DFT results

- Ru(CH3)* → Ru(CH2)* + H* on Ru(0001): harmonic transition-state theory on rev-vdW-DF2 (remark: this method missed its lab check on barriers) log10 of the forward rate constant in s⁻¹ (200 °C) 7.2, log10 of the forward rate constant in s⁻¹ (300 °C) 8.0, log10 of the forward rate constant in s⁻¹ (400 °C) 8.5, log10 of the backward rate constant in s⁻¹ (300 °C, per site at unit coverages) 7.9
- NH2* → NH* + H* on Mo(321): harmonic transition-state theory on rev-vdW-DF2 (remark: this method missed its lab check on barriers) log10 of the forward rate constant in s⁻¹ (200 °C) 3.6, log10 of the forward rate constant in s⁻¹ (300 °C) 5.3, log10 of the forward rate constant in s⁻¹ (400 °C) 6.4, log10 of the backward rate constant in s⁻¹ (300 °C, per site at unit coverages) 0.6